{"formula": "reaction Mo((CH3)3CN)2(N(CH3)2)2* → Mo((CH3)3CN)2(N(CH3)2)* + N(CH3)2* on Mo(110) precovered with 9.1 O per nm²", "case": "slab cell with a surface area of 1.75 nm²", "xc": "RPBE//rev-vdW-DF2", "remark": "the saddle has no imaginary mode on a rigid slab; the top lies below the separated reactants or products", "transition-state energy referenced to the vapor-phase reactant [eV]": 1.40, "transition-state destabilization relative to the clean surface, both energies referenced to the gas (positive = less stable) [eV]": 1.19}
{"formula": "reaction chd* → cyclo[CH2CHCHCHCHCH]* + H* on Ru(0001) precovered with 9.8 O per nm²", "case": "1.02 nm² cell, chd: 1,3-cyclohexadiene", "xc": "rev-vdW-DF2", "remark": "this method missed its lab check on clean surfaces' barriers; any barrier to entering the layer is left out", "transition-state energy referenced to the vapor-phase reactant [eV]": -1.16}